Compound, Symmetry, System, Theory, Remark, Result
"Al(CH₃)₂Cl/Al₃Sc(111) adsorption system (Al/Sc-terminated, 16.4 Al/nm² preadsorbed)", -, 1.16 nm² of surface per periodic cell, optB88-vdW//rev-vdW-DF2, the same calculation in rev-vdW-DF2 missed its lab check on clean surfaces; the surface itself rearranges; an adsorbed state may be short-lived, E_ads (negative if bound) -1.53 eV
gas-phase ligand exchange MoCp2Cl2 + BH3 → MoHCp2Cl + BH2Cl, -, -, ωB97X-D3(BJ), -, entropy of reaction at 298 K and 1 bar 4.9 J/(mol K); ZPE correction to ΔH_rxn 3.7 kJ mol⁻¹
"B/P co-doped amorphous silica (3 B and 2 P per 14 Si, Si₂₈B₆P₄O₇₅ supercell)", -, "reaction P=O + H2 → P(H)-OH of one molecule with one P=O bond, on average for 3 bonds taken as representative", PBE0-D3(BJ) on r²SCAN+rVV10 geometries, "barely checked against measurements; the glass is a bond-switching model; probably about 0.2 eV too low, to judge by coupled cluster on molecules", barrier height ΔE‡ relative to the infinitely separated molecule and glass 2.13 eV; activation energy Ea from the lowest-energy pre-reaction state at the bond 2.12 eV
"H_i defect in amorphous In-Si oxide, cation ratio In:Si = 5:1", -, "number of atoms: 155, sample index: 6", r²SCAN + transition-state theory, "a learned potential made the glass; the activation energy is too high, to judge by measurements on In-Ga-Zn oxides", "log10 D (cm²/s) at 100 °C, q = +1 -21.8; log10 D (cm²/s) at 200 °C, q = +1 -17.4; log10 D (cm²/s) at 300 °C, q = +1 -14.6; log10 D (cm²/s) at 400 °C, q = +1 -12.6"
"BSG (Si₃₀B₈O₇₂, B:Si = 4:15)", -, "reaction B-O + H2 → B-H + H-O of one molecule with one B-O bond, single B–O bond (1.37 Å) selected for a low-lying transition state, with the B under attack coordinated by 3 O and the leaving O coordinated by 1 B + 1 Si, angle to the bond 124°, product state", r²SCAN+rVV10, the glass is a bond-switching model, net atomic charge on the attacked B (Bader) 2.27 e; AIM charge on the departing oxygen atom -1.45 e; partial charge (Bader) on the attacking H of the molecule -0.64 e; net atomic charge of the transferred H from Bader analysis 0.66 e
C₂H₅/Ni₂Al₃(10-11) (Al-terminated), -, -, rev-vdW-DF2, -, "shortest interfacial C–Al bond, adsorbate C to surface Al 2.02 Å; longest C–H bond in the adsorbed species 1.11 Å; intramolecular C–C bond length of the adsorbed species 1.53 Å"
ferroelectric Pca2_1 Hf₀.₅Zr₀.₅O₂(001) film sandwiched between Mo(110) electrodes under short-circuit conditions, -, "8 cation planes thick, ordered alloy, bcc Mo strained to fit the film, single domain, polarization counted from cubic fluorite, with Sn in place of all the outermost cations at its top interface", PBEsol with a finer k-mesh on r²SCAN+rVV10 geometries, not checked against measurements; an interface reacted, excess energy of the P↑ state over the P↓ state -0.78 J/m²
4H-SiC, -, "Cl_C-Sc_Si pair, 4H polytype, charge -1, spin 1/2, on the hexagonal site of C and the quasi-cubic site of Si, about C1 symmetry, nucleus: Sc with 3 C at 2.06 to 2.14 Å and 1 Cl at 2.33 Å, part of the defect, 3.7 Å from the atom with the most spin", DD-PBE0 on HSE06 geometries, not checked against measurements, ⁴⁵Sc quadrupolar coupling constant CQ -29.6 MHz
"amorphous mixed oxide of indium, gallium and zinc in the atomic proportions 1:3:2", -, "O atom (bonded to 1 In and 2 Ga; 3.16 Å from the defect) at interstitial H (charge -1; as H on metal; nearest metals In at 1.9 Å, Ga at 1.9 Å, Zn at 2.0 Å, Ga at 3.1 Å and Ga at 3.3 Å)", HSE06 on r²SCAN geometries, such values missed their lab check; a learned potential made the glass; usually not the lowest form at this charge, C_Q(¹⁷O) 5.92 MHz
"the aqueous cleavage of the Ga-O bond of Ga(OH)2(H2O)-OZn(OH)(H2O)2 (a cluster model of an oxide of In, Ga, Zn or Sn, such as IGZO or ITO) by HF with H3O⁺", -, "3 further explicit waters, etchant at 1 mol/L, its parts already together, a path on which the metal first binds the new group", LC-ωPBE-D3(BJ)/SMD//B3LYP-D4, "this method missed its lab check; includes the metal's uptake of water; the metal may hold too few waters; forms with a further bridge, which can be much lower, were left out", "reactant-complex free energy at 25 °C, referenced to the free reactants -74.0 kJ mol⁻¹; activation free energy from the separated reactants to the first transition state (Ga–F bond formation) at 25 °C -42.0 kJ mol⁻¹; Gibbs free energy of TS2 (Ga–O bond cleavage with 2 H transfers) relative to the separated reactants at 25 °C -38.3 kJ mol⁻¹"
the reaction N2O* → N2* + O* on Ru(0001) precovered with 1.9 chd per nm², -, "1.59 nm² cell, chd: 1,3-cyclohexadiene", r²SCAN+rVV10//rev-vdW-DF2, the same calculation in rev-vdW-DF2 missed its lab check on clean surfaces' barriers, activation energy from the adsorbed reactant 0.33 eV; reverse activation barrier from the separately adsorbed products 2.89 eV; transition-state energy relative to the gas-phase reactant -1.50 eV
β-Ga₂O₃, "C2/m, #12", "point defect Mo_Ga, Ga site in a shell of 6 O, mean radius 2.00 Å, charge states +1 and 0 with net moments of 2 μB and 3 μB respectively", HSE06, -, "offset ΔQ of the potential energy curve minima for charge states +1 and 0 1.46 amu^½ Å; max. atomic displacement, +1/0 0.11 Å"
amorphous gallium zinc oxide with an atomic Ga:Zn ratio of 1:2, -, "O atom (bonded to 1 Ga and 3 Zn; 3.56 Å from the defect) at an O vacancy holding one H (charge +1; as H on metal; the missing O was bonded to 1 Ga and 3 Zn; nearest metals Ga at 1.9 Å, Zn at 2.0 Å, Zn at 2.5 Å, Zn at 2.6 Å and Zn at 3.5 Å)", HSE06 on r²SCAN geometries, "such values missed their lab check; a learned potential made the glass; the sign means little, as η is near 1", C_Q(¹⁷O) -2.69 MHz
amorphous In-Ga-Zn oxide (In:Ga:Zn = 1:4:1), -, "O atom (neighbours Ga at 1.83 Å (which has 4 O), Ga at 1.99 Å (5 O), Zn at 2.09 Å (4 O); 3.23 Å from the defect) at an O vacancy (charge 0; the missing O was bonded to 2 Ga and 1 Zn; nearest metals Zn at 1.3 Å, Ga at 1.5 Å, Ga at 2.9 Å, Ga at 3.2 Å and Ga at 3.3 Å)", LAK ΔSCF on r²SCAN geometries, not checked against measurements; a learned potential made the glass, O 1s binding energy relative to the average for oxygen in the defect-free film -0.44 eV
amorphous gallium zinc oxide with an atomic Ga:Zn ratio of 1:1, -, "Ga atom (bonded to 5 O; 3.48 Å from the defect) at interstitial H (charge -1; as H on metal; nearest metals Ga at 1.6 Å, Zn at 2.2 Å, Ga at 2.5 Å, Zn at 2.9 Å and Zn at 3.0 Å)", r2SCAN, "not checked against measurements; a learned potential made the glass; usually not the lowest form at this charge; without the cell's charged background, about 0.2 eV higher per unit of positive charge; with the core hole its sign may differ", "initial-state Ga 1s binding energy relative to the average for gallium in the defect-free film 0.17 eV; ΔEB(Ga 1s, initial state) with respect to the same site in the defect-free cell 0.09 eV"
chlorine-passivated Si(100)-2×1 surface with a single Cl on every dimer atom, -, "Si atom (in SiH2; bonded to 2 H, and to Cl and Si of the surface) of reacted SiH2 (turned into ClH2Si (with Cl from the slab, on Si)), adsorbate coverage of 0.85 per nm²", HSE06 ΔSCF on r²SCAN+rVV10 geometries, not checked against measurements; other products may be lower, shift in Si 2p3/2 core ionisation energy relative to silicon attached to 2 H in SiH₂ gas -2.06 eV